Al(CH3) + H → Al + CH4 (all species adsorbed on Al-terminated Ni2Al3(10-11))
functional: rev-vdW-DF2
breaking Al-C bond distance at the TS: 2.22 Å
C···H distance in the TS geometry (bond making): 1.50 Å
imaginary frequency of the transition state (magnitude, rigid slab): 1391 1/cm
Bader charge on the adsorbate in the transition state (net): -0.31 e
zero-point energy correction to the forward activation energy: -0.04 eV

surface reaction Al(CH3O)(CH3)* → Al(CH3O)* + CH3* over Al-terminated D0_23-ZrAl3(110)
functional: rev-vdW-DF2
breaking Al-C bond distance at the TS: 2.58 Å
imaginary frequency of the transition state (magnitude, rigid slab): 63 1/cm
Bader charge on the adsorbate in the transition state (net): -0.75 e
zero-point energy correction to the forward activation energy: -0.03 eV